compound	space group	case	theory	remark	result	experimental value
rhombohedral LaAlO3	R-3c, no. 167	+0.75% uniaxial strain along [11-20]	PBEsol	doubtful	m_h* (harmonic average over directions) 1.534 m0	-
Li2NbBiO6	R3	-	optB88-vdW	doubtful	m_h* (harmonic average over directions) 2.094 m0	-
BaSrHfTiO6	P4/nmm	-1.5% biaxial strain in the (001) plane	PBEsol	doubtful	m_h* (harmonic average over directions) 1.279 m0	-
rhombohedral Mg2SiGeO6	R3, no. 146	-	PBEsol	-	m_h* (harmonic average over directions) 2.190 m0	-
trigonal MgAl2SiO6	P-3m1, no. 164	+1.5% biaxial strain in the (0001) plane	PBEsol+D3(BJ)	-	m_h* (harmonic average over directions) 1.267 m0; ΔE vs. the undeformed cell 5.454 meV per atom; average in-plane stress (σ_xx + σ_yy)/2 (tensile > 0) 5.892 GPa	-
CsRbSn2Br6	P4/mmm	-	vdW-DF-cx	-	m_h* (harmonic average over directions) 0.069 m0	-
monoclinic Na2CO3	C2/m, no. 12	+3% uniaxial strain along [001], other dimensions held	PBEsol	doubtful	m_h* (harmonic average over directions) 2.828 m0	-
orthorhombic ZnSiN2	Pna21	-1.5% uniaxial strain along [100]	PBE	doubtful	m_h* (harmonic average over directions) 1.223 m0	-
orthorhombic B4Al2P5As	Pmm2, no. 25	-	r²SCAN	doubtful: the gap is so narrow that the bands may be inverted	m_h* (harmonic average over directions) 0.402 m0	-
Mg2CdZnO4	C2/m	-	PBEsol	doubtful	m_h* (harmonic average over directions) 1.046 m0	-
trigonal HfGeSi2O8	P3m1, no. 156	at 3 GPa	PBE	-	m_h* (harmonic average over directions) 1.753 m0	-
monoclinic KNaH4N2	Pm, no. 6	at 3 GPa	LDA	doubtful	m_h* (harmonic average over directions) 1.048 m0	-
monoclinic SnBr4	P21/c, no. 14	+0.75% shear strain between [010] and [001]	rev-vdW-DF2	doubtful	m_h* (harmonic average over directions) 1.251 m0	-
rhombohedral Tl3AsS3	R3m, no. 160	-	WC	-	m_h* (harmonic average over directions) 0.351 m0	-
GaPO4	I-4	-	MS2	doubtful	m_h* (harmonic average over directions) 4.763 m0	-
rock-salt ZnO	Fm-3m	-	r2SCAN+rVV10	doubtful	m_h* (harmonic average over directions) 0.778 m0	ZnO (P63mc): hole mass 0.59 m_e (overall value)